Calculated properties

ordered Hg0.5Zn0.5Te (space group I-42d), under 3 GPa; HSE; relative change in volume ΔV/V0 -5.763 %
SrB2PtO6 (space group R-3), under 6 GPa; r²SCAN; relative change in volume ΔV/V0 -4.360 %
TaWMo2N4 (space group P-3m1), under 6 GPa; r²SCAN; relative change in volume ΔV/V0 -1.544 %
CsZn4BiAs2 (space group P4/mmm), under 2 GPa; r²SCAN; relative change in volume ΔV/V0 -5.189 %
hexagonal zinc(II) sulfide, under 4 GPa; r²SCAN; relative change in volume ΔV/V0 -4.473 %
BiAlF6 (space group R-3), at 8 GPa; HSE; relative change in volume ΔV/V0 -23.03 %
HgGa2S2Se2 (space group C2), under 3 GPa; r²SCAN; relative change in volume ΔV/V0 -6.176 %
CuAgGa2Br8 (space group C2), under 3 GPa; r²SCAN; relative change in volume ΔV/V0 -16.11 %
otavite (CdCO3) (space group R-3c), at 6 GPa; r²SCAN; relative change in volume ΔV/V0 -5.243 %
Ga2O3 (space group R-3), at 9 GPa; r²SCAN; relative change in volume ΔV/V0 -4.309 %
wurtzite boron arsenide, under 12 GPa; r²SCAN; relative change in volume ΔV/V0 -7.011 %
AlB3As4 (space group R3m), under 8 GPa; r²SCAN; relative change in volume ΔV/V0 -6.107 %
Li2YO6I (space group R-3), at 4 GPa; r²SCAN; relative change in volume ΔV/V0 -3.190 %
CsK2Cu3As2 (space group R-3m), under 4 GPa; r²SCAN; relative change in volume ΔV/V0 -10.76 %
MgSc2Pd3 (space group P4/mmm), at 5 GPa; r²SCAN; relative change in volume ΔV/V0 -4.010 %
Pd2CuSn4 (space group R-3m), under 4 GPa; r²SCAN; relative change in volume ΔV/V0 -3.844 %